DFT results

## Ti3P-type Nb3Si in P42/n
BLYP results
density of states N(E) averaged over approximately E_F ± 0.4 eV: 0.731 states/eV per atom

## Ti3Mo3Al2C4 in No. 156, 2.5 GPa
DFT (PBE) results
density of states N(E) averaged over approximately E_F ± 0.4 eV: 0.424 states/eV per atom